r²SCAN gives rhombohedral As2 B3 In2 P3 [R3m, no. 160] a mean density of states in a window of roughly ±0.2 eV centred on E$_F$ of 0.244 states/eV per atom.
r²SCAN gives tetragonal Al3 Cu3 Nb1 Ta1 [P4mm, no. 99] ((001)-plane biaxial strain: +3%) (remark: without LO-TO splitting) a highest Γ-point phonon frequency of 314 cm⁻¹.
GGA-PBEsol gives inverse spinel dimagnesium titanate [Imma, no. 74] a lowest zone-centre optic mode frequency (negative when imaginary) of -49.26 cm⁻¹.
r²SCAN gives tetragonal Hg4 Mg1 S3 Te2 [I$\bar{4}$m2, no. 119] a lowest zone-centre optic mode frequency (negative when imaginary) of 18.16 cm⁻¹.